First-principles data

According to vdW-DF-C09, LiCdInSe3 in Cm has an electron band mass of 0.14 m₀. At the GGA-PBEsol level, La3GaAl4O12 in Cm shows an electron band mass of 0.51 m₀. At the HSE06 hybrid DFT level, Cs2SO3 in P-3m1 (remark: doubtful) shows an electron band mass of 1.03 m₀. At the GGA-PBEsol level, the gallium aluminum arsenide Ga₂AlAs₃ in Cc, monoclinic shows an electron band mass of 0.06 m₀. According to GGA-PBEsol, Cs₂MoOBr₅ in I4mm, tetragonal has an electron band mass of 1.32 m₀. At the DFT-LDA level, an isolated sheet of cobalt iodide CoI₃ in C2/m, monoclinic (1 layer) shows an electron band mass of 5.99 m₀. At the GGA-PBEsol level, Cs₂SnBr₂Cl₂I₂ in Fmmm, orthorhombic shows an electron band mass of 0.33 m₀. According to r2SCAN meta-GGA, K₃Na₃Cd₃SnPb₂S₁₂ in C2, monoclinic has an electron band mass of 0.46 m₀. According to DFT-LDA, an isolated sheet of Ga₄Se₃S in Cm, monoclinic (2 layers) has an electron band mass of 0.16 m₀. At the GGA-PBEsol level, zinc tin diphosphide in Fdd2, orthorhombic shows an electron band mass of 0.07 m₀. At the PBEsol+D3(BJ) level, Br₄I₃Cl in Imm2, orthorhombic shows an electron band mass of 0.82 m₀. At the r2SCAN meta-GGA level, Hf3ZrNi4Ga2BiSb in C2 (remark: doubtful) shows an electron band mass of 0.58 m₀.